First-principles data

Crystal; System; Functional; Remark; Result
amorphous indium-zinc oxide (1:3 In:Zn); 54 Zn atoms, defect-free, melt-quenched sample 1; r2SCAN; "not checked against measurements; a learned potential made the glass"; "mean initial-state Zn 1s BE shift of the 48 atoms with 4 O nearest neighbors (vs. the overall Zn mean) 0.01 eV; mean initial-state Zn 1s BE shift of the 5 atoms with 5 O nearest neighbors (vs. the overall Zn mean) -0.24 eV"
amorphous Ga-Zn oxide (Ga:Zn = 1:1); 36 Zn atoms, defect-free, quenched sample 2; r2SCAN; "not checked against measurements; a learned potential made the glass"; "mean initial-state Zn 1s BE shift of the 30 atoms with 4 O nearest neighbors (vs. the overall Zn mean) 0.00 eV; mean initial-state Zn 1s BE shift of the 5 atoms with 5 O nearest neighbors (vs. the overall Zn mean) -0.16 eV"
In-Ga-Zn oxide (amorphous, 5:1:3 metal atomic ratio); 24 Zn atoms, defect-free, melt-quenched sample 4; r2SCAN; "not checked against measurements; a learned potential made the glass"; "mean initial-state Zn 1s BE shift of the 21 atoms with 4 O nearest neighbors (vs. the overall Zn mean) 0.04 eV; mean initial-state Zn 1s BE shift of the 3 atoms with 5 O nearest neighbors (vs. the overall Zn mean) -0.29 eV"
low-density amorphous structure of InGaZnO4 at 5.53 grams per cubic centimetre; 24 Zn atoms, defect-free, melt-quenched sample 3; r2SCAN; "not checked against measurements; a learned potential made the glass"; "mean initial-state Zn 1s BE shift of the 3 atoms with 3 O nearest neighbors (vs. the overall Zn mean) 0.45 eV; mean initial-state Zn 1s BE shift of the 17 atoms with 4 O nearest neighbors (vs. the overall Zn mean) -0.09 eV; mean initial-state Zn 1s BE shift of the 4 atoms with 5 O nearest neighbors (vs. the overall Zn mean) 0.04 eV"
amorphous indium-zinc oxide (1:5 In:Zn); 60 Zn atoms, defect-free, melt-quenched sample 1; r2SCAN; "not checked against measurements; a learned potential made the glass"; "mean initial-state Zn 1s BE shift of the 53 atoms with 4 O nearest neighbors (vs. the overall Zn mean) 0.02 eV; mean initial-state Zn 1s BE shift of the 7 atoms with 5 O nearest neighbors (vs. the overall Zn mean) -0.18 eV"